| Formula | Case | Functional | Remark | Gain in potential energy (at 15.9 fs) [eV] | Gain in potential energy (at 32.57 fs) [eV] | Gain in potential energy (at 52.89 fs) [eV] | Gain in potential energy (at 73.44 fs) [eV] | Gain in potential energy (at 97.57 fs) [eV] | Gain in potential energy (at 124.53 fs) [eV] |
|---|---|---|---|---|---|---|---|---|---|
| chlorinated HfO$_{2}$($\bar{1}$11) (monoclinic) with 2.3 terminal Cl and 6.9 bridging Cl per square nanometre | recoil ejection of HfCl3 from the surface, one trajectory at a recoil energy of 17.21 eV, collective outward-normal kick to HfCl$_{3}$ including bridging ligands, 4 Hf-O and 5 Cl-Hf surface bonds, Hf 2.16 Å below the highest atom, 1.31 nm² cell, 0 K | r2SCAN molecular dynamics | may be off, as the trajectory didn't conserve energy well | 2.07 | 4.05 | 5.78 | 6.88 | 8.46 | 10.06 |